Within DFT-r2SCAN, Sb incorporated on the P sublattice (Sb_{P}) (site 3 of 3) in AgCa2Cu3P4 (P-4m2) (25% Sb substitution) (remark: doubtful) is found to have an index of refraction at 589 nm of 2.910.